Simulation summary

| Formula | Symmetry | System | Theory | Result | measured |
|---|---|---|---|---|---|
| MnAs | P63/mmc | - | r²SCAN | max. atomic moment 3.96 μ_B; μ_0M_s 1.29 T; absolute DOS spin polarization at E_F 49 %; lowest energy among non-FM spin configurations, referenced to FM 43 meV per magnetic atom | MnAs (NiAs type, P63/mmc): ordered moment 3.4 μB (for Mn); MnAs (hexagonal, P63/mmc): saturation magnetisation 0.842 T |
| Th₂ZrPt₃Sn₃ | P3m1, #156 | - | r²SCAN | density 11.20 g/cm³; cohesive energy (E_coh) 6.08 eV atom⁻¹ | - |
| FeTeI | I212121 | - | r²SCAN+rVV10 | max. atomic moment 3.40 μ_B; μ_0M_s 0.00 T; lowest energy among non-FM spin configurations, referenced to FM -370.8 meV per magnetic atom | - |
| FeVO₃ | R3̄, #148 | - | HSE06 | volume per atom 10.1 Å³ per atom | - |
| VO₂(M1) | - | - | r²SCAN+U | E_f -2.46 eV atom⁻¹ | formation enthalpy -718 kJ/mol, or -2.48 eV/atom (distorted TiO2 type) |
| Sc₂Ni₂In | P4/mbm, #127 | - | r²SCAN | volume per atom 16.9 Å³ per atom | - |
| CsAgCu₂Se₂ | C2/m, #12 | no spin | PBE | E_f -0.47 eV atom⁻¹ | - |
| GdInF₆ | P2₁/m, #11 | - | r²SCAN | net spin moment 0.88 Bohr magnetons per atom | - |
| InOCl | Pmmn, #59 | - | HSE06 | calculated energy band gap 3.81 eV | - |
| LiCrAs | P4/nmm, #129 | - | PBE | density 4.79 g/cm³; formation energy ΔE_cp relative to the most competing phases -6 meV atom⁻¹; cohesive energy (E_coh) 3.32 eV atom⁻¹; electronic density of states at the Fermi level N(E_F) 0.47 per eV per atom | - |
| Cs3PaO4 | Amm2 | - | r²SCAN | E_f -2.53 eV atom⁻¹ | - |
| CoPd₂ | Immm, #71 | - | PBE | density 10.70 g/cm³; formation energy ΔE_cp relative to the most competing phases 30 meV atom⁻¹; cohesive energy (E_coh) 4.12 eV atom⁻¹; electronic density of states at the Fermi level N(E_F) 0.92 per eV per atom | - |